Computed values

Q: What does r²SCAN+rVV10 give for triclinic C₁₃H₁₂N₄O₇ (space group P-1)?
A: The nearest neighbours (H–N) is 1.01 Å, the nearest neighbours (H–O) is 1.05 Å, the nearest neighbours (C–H) is 1.08 Å, the nearest neighbours (C–O) is 1.23 Å, the nearest neighbours (O–N) is 1.23 Å and the nearest neighbours (C–N) is 1.33 Å.

Q: What does r²SCAN give for LiSrGe2 (space group Pnma)?
A: The field gradient Vzz (Li) is 0.06 ×10²¹ V/m², the field gradient's asymmetry (Li) is 0.29, the quadrupole coupling size (Li) is 0.060 MHz, the highest NQR line (Li) is 0.031 MHz, the field gradient Vzz (Sr) is -2.42 ×10²¹ V/m² and the field gradient's asymmetry (Sr) is 0.18.

Task: estimate the HSE result for Na5AgO4 (space group C2/m).
Answer: calculated least direct gap 2.84 eV and calculated band gap with spin-orbit coupling 2.78 eV

Task: estimate the r²SCAN result for rhombohedral Sr₃Pd₇Si₂ (space group R-3m).
Answer: states at the Fermi level per eV per atom of its element (Sr 4d) 0.28, states at the Fermi level per eV per atom of its element (Pd 4d) 0.24 and states at the Fermi level per eV per atom of its element (Si 3p) 0.52

Q: What does r²SCAN+U give for cubic Ba₂ScPuO₆ (space group Fm-3m)?
A: The energy above hull is 0.0 meV/atom and the density is 7.20 g/cm³.

Task: estimate the r²SCAN result for tetragonal TiTaSb (space group I4/mmm).
Answer: mean Bader charge (Ti) 1.15 e, mean Bader charge (Ta) 0.23 e and mean Bader charge (Sb) -1.38 e

Task: estimate the r²SCAN result for AlF3 (space group P4/mbm).
Answer: electron density of states mass 0.58 m_e, effective density of conduction states at 300 K 1.1e+19 per cm³, distance to the next conduction band 1.01 eV, hole mass 3.6 m_e, hole density of states mass 9.6 m_e and effective density of valence states at 300 K 7.4e+20 per cm³

Q: What does r²SCAN+rVV10 give for rhombohedral ordered Bi₂Te₁.₅Se₁.₅ (space group R3m)?
A: The hole mass (in the ab plane) is 0.34 m_e and the hole mass (along c) is 0.48 m_e.

Task: estimate the r²SCAN result for tetragonal Y₂Ni₃IrGa₄ (space group P-4m2).
Answer: plasma frequency 4.51 eV, rms Fermi velocity 4.61 ×10⁵ m/s, resistivity times mean free path 11.9 ×10⁻¹⁶ Ω m², lowest plasma frequency 3.61 eV, highest plasma frequency 4.90 eV and resistivity times mean free path along best axis 9.87 ×10⁻¹⁶ Ω m²

Q: What does r²SCAN give for monoclinic Ca₆Ga₂O (space group P2₁/c)?
A: The hydrostatic bulk modulus is 27.3 GPa.

Task: estimate the r²SCAN result for trigonal YMgCu₂Si₂ (space group P-3m1).
Answer: electrons per atom (filled shells, Y 4d) 2.3, band centre from the Fermi level (filled shells, Y 4d) -2.48 eV, electrons per atom (filled shells, Cu 3d) 9.7, band centre from the Fermi level (filled shells, Cu 3d) -3.66 eV, electrons per atom (filled shells, Si 3p) 3.6 and band centre from the Fermi level (filled shells, Si 3p) -2.99 eV

Q: What does r²SCAN give for La2CuSi3 (space group Fmmm)?
A: The interband ε2 (0.5 eV) is 38, the interband ε2 (0.75 eV) is 17, the interband ε2 (1 eV) is 18, the interband ε2 (1.25 eV) is 22, the interband ε2 (1.5 eV) is 25 and the interband ε2 (2 eV) is 17.

Task: estimate the HSE result for tetragonal SrAl₂Cm₂O₇ (space group I4/mmm).
Answer: calculated band gap 4.74 eV

Task: estimate the r²SCAN+U result for tetragonal Mg₃₀AlTiO₃₂ (space group P4/mmm).
Answer: energy above hull 47 meV/atom and density 3.66 g/cm³

Q: What does r²SCAN give for tetragonal SrNb₄O₆ (space group P4/mmm)?
A: The field gradient Vzz (Sr) is -0.33 ×10²¹ V/m², the field gradient's asymmetry (Sr) is 0.00, the quadrupole coupling size (Sr) is 2.45 MHz and the highest NQR line (Sr) is 0.408 MHz.

Task: estimate the r²SCAN result for monoclinic La₁₂Cu₆O₂₅ (space group C2).
Answer: mean electron effective mass 1.30 m_e

Q: What does r²SCAN give for hexagonal Sr₅InAl₅ (space group P-6m2)?
A: The colour CIELAB (L*) is 77, the colour CIELAB (a*) is -1, the colour CIELAB (b*) is 2 and the colour CIELAB (C*) is 3.

Q: What does r²SCAN give for orthorhombic Sc₆Ni₅Rh (space group Cmmm)?
A: The width of hyperbolic range is 0.00 eV and the mean interband ε2 from 800 to 2500 nm is 16.

Q: What does r²SCAN give for monoclinic Sc₃MgN (space group Pm)?
A: The magnetisation is 0.047 T and the spin polarisation at Fermi level is 8 %.

Task: estimate the r²SCAN result for orthorhombic Cu₂PtS₄ (space group Imma).
Answer: mean interband ε2 from 800 to 2500 nm 16

Q: What does r²SCAN give for tetragonal Ni₉Ga₂As (space group P4/mmm)?
A: The formation energy is -0.24 eV/atom.

Task: estimate the GW (G0W0 from r²SCAN) result for orthorhombic Pb₃TiO₆ (space group Cmc2₁).
Answer: calculated band gap 2.22 eV

Q: What does r²SCAN give for orthorhombic MgPdAuZn (space group Pmmm)?
A: The plasma frequency is 7.84 eV, the rms Fermi velocity is 10.7 ×10⁵ m/s, the resistivity times mean free path is 8.84 ×10⁻¹⁶ Ω m², the lowest plasma frequency is 7.38 eV, the highest plasma frequency is 8.12 eV and the resistivity times mean free path along best axis is 8.02 ×10⁻¹⁶ Ω m².

Task: estimate the r²SCAN shifted to the HSE06 gap result for rhombohedral LaMoN₃ (space group R3c).
Answer: refractive index at long wavelengths 3.32, electronic permittivity 11.1, refractive index at 589 nm 3.90, birefringence at long wavelengths 0.543, birefringence at 589 nm 0.812 and onset of direct absorption at 1 per μm 2.35 eV

Task: estimate the r²SCAN+rVV10 result for trigonal indium sulfide bromide (space group P3m1).
Answer: mean Bader basin volume (In) 15.6 Å³, mean Bader basin volume (S) 29.4 Å³ and mean Bader basin volume (Br) 33.3 Å³

Q: What does r²SCAN give for PdV2S4 (space group P-1)?
A: The shear modulus is 37.6 GPa, the Young's modulus is 95.0 GPa, the Poisson ratio is 0.26, the density is 4.61 g/cm³, the hydrostatic bulk modulus is 56.6 GPa and the universal anisotropy index is 1.8.

Q: What does r²SCAN give for orthorhombic Y₂Cu₂Ga₃ (space group Cmcm)?
A: The permittivity at 633 nm (ε1) is 0.78 and the permittivity at 633 nm (ε2) is 15.

Q: What does r²SCAN give for rhombohedral Zr₃TaZn₈ (space group R3m)?
A: The volume is 16.0 Å³/atom.

Q: What does r²SCAN+rVV10 give for Na2O2·8H2O (space group C2/c)?
A: The mean Bader charge (Na) is 0.89 e, the mean Bader charge (O) is -1.17 e and the mean Bader charge (H) is 0.62 e.

Task: estimate the r²SCAN+rVV10 result for C6H6AgLiN4 (space group P21/c).
Answer: energy above hull 265 meV/atom, cohesive energy 4.69 eV/atom and density 1.87 g/cm³

Task: estimate the r²SCAN result for monoclinic TiNb₂S₄ (space group C2/m).
Answer: log moment slope with log volume 0.65 and hydrostatic bulk modulus 105 GPa

Task: estimate the r²SCAN result for tetragonal LaMg₂GeSi (space group I4mm) (remark: metallic, and in good metals electrons carry most of the heat).
Answer: bulk over shear modulus 1.53, longitudinal sound speed 5.35 km/s, transverse sound speed 3.16 km/s, mean sound speed 3.50 km/s, Debye temperature 372 K and minimum lattice thermal conductivity 0.83 W/(m K)